1. VMn2S4 in #2: r2SCAN meta-GGA rms vibrational amplitude of manganese along a single axis at T = 298 K 0.097 Å, rms vibrational amplitude of vanadium along a single axis at T = 298 K 0.086 Å, rms vibrational amplitude of sulfur along a single axis at T = 298 K 0.088 Å